Computed values

* bilayer with ScOBr on top of HfSe2: r2SCAN+rVV10 with HSE06 band edges (remark: this method failed a lab check: barrier for holes) VBO (HfSe2 − ScOBr) 2.22 eV
* SrFI on PtSe2: r2SCAN+rVV10 with HSE06 band edges (remark: this method failed a lab check: barrier for holes) VBO (PtSe2 − SrFI) 1.41 eV
* bilayer with HfSe2 on top of HfS3: r2SCAN+rVV10 with HSE06 band edges (remark: this method failed a lab check: barrier for holes) VBO (HfS3 − HfSe2) -0.684 eV
* MoSi2N4 on MoSeS: r2SCAN+rVV10 with HSE06 band edges (remark: this method failed a lab check: barrier for holes) VBO (MoSeS − MoSi2N4) -0.307 eV
* bilayer with WSe2 on top of WS2: r2SCAN+rVV10 with HSE06 band edges (remark: this method failed a lab check: barrier for holes) VBO (WS2 − WSe2) -0.601 eV
* bilayer with BN on top of WS2: r2SCAN+rVV10 with HSE06 band edges (remark: this method failed a lab check: barrier for holes) VBO (WS2 − BN) 0.848 eV
* bilayer with InOBr on top of ZrNBr: r2SCAN+rVV10 with HSE06 band edges (remark: this method failed a lab check: barrier for holes) VBO (ZrNBr − InOBr) 0.977 eV
* bilayer with CaI2 on top of WTe2: r2SCAN+rVV10 with HSE06 band edges (remark: this method failed a lab check: barrier for holes) VBO (WTe2 − CaI2) 2.39 eV
* bilayer with LaOCl on top of Mo0.25W0.75Se2: r2SCAN+rVV10 with HSE06 band edges (remark: this method failed a lab check: barrier for holes) VBO (Mo0.25W0.75Se2 − LaOCl) 2.75 eV
* bilayer with MoSTe on top of HfSeS: r2SCAN+rVV10 with HSE06 band edges (remark: unreliable, as it has next to no gap; this method failed a lab check: barrier for holes) VBO (HfSeS − MoSTe) -1.24 eV
* bilayer with BN on top of ZrSe3: r2SCAN+rVV10 with HSE06 band edges (remark: this method failed a lab check: barrier for holes) VBO (ZrSe3 − BN) 0.913 eV
* bilayer with In2Se3-tet on top of WS2: r2SCAN+rVV10 with HSE06 band edges (remark: this method failed a lab check: barrier for holes) VBO (WS2 − In2Se3-tet) -0.367 eV